Simulation summary

Ag3 F1 O4 S1 (space group No. 215); r2SCAN; largest longitudinal e 0.58 C/m²; largest longitudinal d 32.6 pC/N; largest shear d 56.5 pC/N; size of hydrostatic d 0.0 pC/N; largest longitudinal g 309 mV m/N; largest thickness coupling k2 4.9 %
Ba1 Te3 (space group No. 113); r2SCAN+rVV10 and r2SCAN; largest longitudinal e 0.02 C/m²; largest longitudinal d 0.2 pC/N; largest shear d 2.9 pC/N; size of hydrostatic d 0.0 pC/N; largest longitudinal g 1.2 mV m/N; largest thickness coupling k2 0.0 %